First-principles data

4H-carborundum (space group P63mc), +2% axial strain in the [0001] direction by GFN1-xTB (tight binding) → mean electron effective mass 0.53 m_e; vs experiment: unstrained SiC (4H, P63mc): electron mass 0.36 m_e (300 K)
ordered AlP0.5As0.5 (space group R3m) by DFT (PBE) → mean electron effective mass 0.32 m_e
KTaO3 (space group Pm-3m), -3% uniaxial strain along [111] by rVV10 (remark: doubtful: the result may have an error that comes from the set-up or the analysis) → mean electron effective mass 0.41 m_e; vs experiment: KTaO3 (Pm-3m): electron mass 0.5 m_e (density-of-states, degenerate n-type, Schottky barrier tunnelling)
rock-salt magnesium monosulfide (space group Fm-3m) by DFT (PBE) (remark: doubtful: the result may have an error that comes from the set-up or the analysis) → mean electron effective mass 0.35 m_e